Compound	Case	Theory	Remark	Result
gaseous IrF2(OH)	name: difluoro(hydroxo)iridium	G0W0@ωB97X-D3(BJ)//ωB97X-D3(BJ)	not checked against measurements	vertical ionization energy from occupied level 19 (counted from the HOMO, degenerate levels as one) 31.7 eV; vertical ionization energy from occupied level 20 (counted from the HOMO, degenerate levels as one) 36.2 eV; vertical ionization energy from occupied level 21 (counted from the HOMO, degenerate levels as one) 36.8 eV
In₂O₃ in the amorphous phase	O atom (bonded to 3 In; 3.65 Å from the defect) at interstitial H (charge -1; as a hydroxyl; nearest metals In at 2.3 Å, In at 2.7 Å, In at 2.7 Å, In at 2.8 Å and In at 3.1 Å)	r²SCAN	such values missed their lab check; a learned potential made the glass; it may ionize in a larger cell; metals trap two of the electrons, and in HSE06 such forms are almost never as stable as charge +1; includes a lasting rearrangement of the glass	C_Q (e²qQ/h) of ¹⁷O 4.53 MHz; EFG asymmetry parameter η 0.35
Cu(acac)2* → Cu(CH₃C(O)CHC(CH₂)O)(acac)* + H* (acac = acetylacetonate) on the Al-terminated θ-CuAl₂(001) face with a preadsorbed CH₃CH(CH₂)CH₃ layer of 1.6 per nm²	1.83 nm² cell, acac: acetylacetonate	rev-vdW-DF2	the surface itself rearranges; counts from the reactant's rearranged layer	C-H bond length in the transition state (breaking bond) 1.71 angstrom; modulus of the imaginary harmonic frequency of the transition structure on a rigid slab 882 cm⁻¹; net Bader charge on the adsorbate in the activated complex -4.37 e; zero-point energy correction to the forward activation energy -0.18 eV
abstraction reaction RhH(PF₃)₄ + NH₂ → Rh(PF₃)₄ + NH₃ in the gas phase	-	ωB97X-D3(BJ)	-	charge on Rh in the first product from Hirshfeld population analysis -0.02 e; length of the newly formed N–H bond in the second product 1.01 angstrom; MBO(N–H) for the new bond in the second product 1.00; Hirshfeld charge on N in the second product -0.33 e